Computed values

Σ3 (55-1)/(117) asymmetric tilt boundary about [1-10] in CsCl-type RhAl by LAK + Landauer transport (remark: the same calculation in r2SCAN missed its lab check on pure metals' clean boundaries) => ASR (area-specific resistance) 4.26 fΩ m², average reflection probability R for electrons incident from the (55-1) grain 62.5 %, average reflection probability R for electrons incident from the (117) grain 66.1 %, G/A (Landauer) 0.1508 ×10¹⁵ S/m²
CsCl-type NiAl(110) / one sheet of 2H-TaS2 / CsCl-type NiAl(110) junction, listed from the bottom up, matched at 4:5:4 surface cells, strained by up to 1.4%, each crystal's close-packed rows turned from the last one's by 25° then 25°, taking the sheet's zigzag rows by r²SCAN + Landauer transport (remark: this method missed its lab check on sharp joins of pure metals; an idealized interface) => ASR (area-specific resistance) 10.8 fΩ m², average reflection probability R 91.7 %, G/A (Landauer) 0.08473 ×10¹⁵ S/m²
(110) twin boundary in B20 CoSi by PBEsol + Landauer transport (remark: the same calculation in r2SCAN missed its lab check on pure metals' clean boundaries; a lower structure may exist; sensitive to the cell, as the crystal has few channels; may not be converged) => ASR (area-specific resistance) 17.6 fΩ m², average reflection probability R 57.1 %, G/A (Landauer) 0.03241 ×10¹⁵ S/m²
Σ9 (221)[1-10] symmetric tilt grain boundary in CsCl-type RuAl by LAK + Landauer transport (remark: the same calculation in r2SCAN missed its lab check on pure metals' clean boundaries) => ASR (area-specific resistance) 0.889 fΩ m², average reflection probability R 55.1 %, G/A (Landauer) 0.6191 ×10¹⁵ S/m²
bcc Mo(110) / Mo-terminated A15 Mo3Al(001) junction, stack given from the bottom up, 14/4 in-plane cell matching, maximum strain 2.3%, parallel close-packed rows by LAK + Landauer transport (remark: the same calculation in r2SCAN missed its lab check on sharp joins of pure metals; an idealized interface; may not be converged; a lower structure may exist) => ASR (area-specific resistance) 1.99 fΩ m², mean reflection coefficient for electrons arriving from the bottom Mo layer 73.0 %, mean electron reflection probability for incidence from the upper Mo3Al 48.1 %, G/A (Landauer) 0.3047 ×10¹⁵ S/m²
the fcc Ir(111) / 4 atomic planes of fcc Rh(111) / fcc Ir(111) junction, listed from the bottom up, strained by up to 0.8%, close-packed rows parallel, the two leads aligned by PBEsol+SOC + Landauer transport (remark: the same calculation in r2SCAN missed its lab check on sharp joins of pure metals; an idealized interface) => ASR (area-specific resistance) 0.0712 fΩ m², average reflection probability R 11.5 %, G/A (Landauer) 1.617 ×10¹⁵ S/m²
hcp Ru(0001) / Zr-terminated P6/mmm Zr4Al3(10-10) junction, stack given from the bottom up, 14/3 in-plane cell matching, maximum strain 2.3%, parallel close-packed rows by PBEsol + Landauer transport (remark: the same calculation in r2SCAN missed its lab check on sharp joins of pure metals; an idealized interface; a lower structure may exist) => ASR (area-specific resistance) 3.12 fΩ m², mean reflection coefficient for electrons arriving from the bottom Ru layer 87.5 %, mean electron reflection probability for incidence from the upper Zr4Al3 43.2 %, G/A (Landauer) 0.2092 ×10¹⁵ S/m²
NiSi (112) twin boundary (MnP type) by PBEsol + Landauer transport (remark: the same calculation in r2SCAN missed its lab check on pure metals' clean boundaries) => ASR (area-specific resistance) 1.98 fΩ m², average reflection probability R 54.1 %, G/A (Landauer) 0.2730 ×10¹⁵ S/m²